[HSE06 on r2SCAN geometries] amorphous InGaZnO4 generated with a cooling rate of 3 K/ps, O atom (bonded to 2 In, 1 Ga and 1 Zn; to 2 In and 1 Ga without the defect; 2.05 Å from the defect) at an O vacancy (charge 0; the missing O was bonded to 2 In and 1 Zn; nearest metals In at 1.8 Å, In at 1.9 Å, Zn at 2.0 Å, Ga at 3.0 Å and Zn at 3.4 Å) (remark: such values missed their lab check; a learned potential made the glass): NQCC C_Q for ¹⁷O = 2.94 MHz